Simulation summary

* SrHfNiAs2 [I-4m2], on the lattice of SrTiNiAs2: DFT-r2SCAN near-Fermi-level density of states (DOS, window half-width ≈ 0.2 eV) 0.079 states/eV per atom
* Cs3F2Br [P-3m1]: SevenNet-0+D3(BJ) (machine-learned potential) E<sub>f</sub> -2.45 eV/atom
* Ba<sub>3</sub>CaMg<sub>2</sub> intermetallic [P4/mmm, no. 123]: DFT-PBEsol near-Fermi-level density of states (DOS, window half-width ≈ 0.2 eV) 1.117 states/eV per atom, Hill-averaged shear modulus G<sub>H</sub> 10.00 GPa, VRH Young's modulus 24.65 GPa, elastic tensor component C<sub>11</sub> 23.94 GPa, elastic tensor component C<sub>12</sub> 9.63 GPa, elastic tensor component C<sub>13</sub> 12.70 GPa
* Ni<sub>2</sub>AgGa<sub>2</sub> intermetallic [P-3m1, no. 164]: DFT-r2SCAN mass density 8.348 g/cc, average nearest-neighbour interatomic distance 2.405 Å, a-axis lattice constant 4.177 Å, length of lattice vector c 4.800 Å, average distance from the Ni site to its 8 nearest neighbors 2.506 Å
* ScRhTe [F-43m], +1.5% biaxial strain in the (001) plane: PET-MAD-S 1.6+D3(BJ) (machine-learned potential) frequency of the lowest Γ-point optical mode (negative values denote imaginary frequencies) 172.2 1/cm
* copper silver tin selenide (CuAg<sub>2</sub>SnSe<sub>4</sub>) [I-4, no. 82]: TASK near-Fermi-level density of states (DOS, window half-width ≈ 0.2 eV) 0.558 states/eV per atom
* Au<sub>5</sub>SiP [P4/mmm, no. 123]: PET-OMat-S (machine-learned potential) Hill-averaged shear modulus G<sub>H</sub> 11.58 GPa, VRH Young's modulus 33.61 GPa, elastic tensor component C<sub>11</sub> 140.8 GPa, elastic tensor component C<sub>12</sub> 93.87 GPa, elastic tensor component C<sub>13</sub> 109.3 GPa, elastic tensor component C<sub>33</sub> 126.0 GPa
* TaPt2SSe5 [P3m1], +1.6% biaxial strain in the (0001) plane: rVV10 (remark: without LO-TO splitting) top zone-centre optical mode 295 1/cm